DFT results

PET-OMat-S (machine-learned potential) predicts that WNi3Zn2 (P4/mmm) has a cell volume per atom of 12.5 Å^3/atom.

vdW-DF-cx gives MoIr3Al2 (P4/mmm) a cell volume per atom of 14.0 Å^3/atom.

HSE12s gives tetragonal YCdCu (I4mm) a cell volume per atom of 21.4 Å^3/atom.

LDA gives cubic PtIrSi (F-43m) a cell volume per atom of 14.7 Å^3/atom.